{"formula": "overall deposition reaction RuH2(PF3)4(g) + 4 O3(g) → Ru(s) + 4 POF3(g) + H2(g) + 4 O2(g)", "xc": "r2SCAN+rVV10//rev-vdW-DF2", "remark": "this method missed its lab check, putting depositions too far uphill", "Gibbs free energy change at 200 °C for gaseous reactants and products each at 1 bar [eV]": -19.09, "Gibbs free energy change at 300 °C for gaseous reactants and products each at 1 bar [eV]": -19.61, "Gibbs free energy change at 400 °C for gaseous reactants and products each at 1 bar [eV]": -20.12}